Formula; Space group; Case; Functional; Remark; Result
NbW2Ge3Si3; I4mm; (100) plane strained biaxially by +2%; DFT (PBEsol); doubtful; strain energy 11.69 meV atom⁻¹
Nb4AsP3; C2; (001) plane strained biaxially by +1%; PET-OMAD-S (machine-learned potential); -; "strain energy 3.692 meV atom⁻¹; average in-plane stress (σxx + σyy)/2 (tensile > 0) 3.617 GPa"
In2AsSb; P3m1; +3% strain applied along the [0001] axis; DFT (PBE); -; "strain energy 6.409 meV atom⁻¹; σ (uniaxial, tension positive) 2.257 GPa"
TiSnS4; I-4; +3% uniaxial strain along [001]; DFT (PBEsol); -; "strain energy 1.527 meV atom⁻¹; σ (uniaxial, tension positive) 0.633 GPa"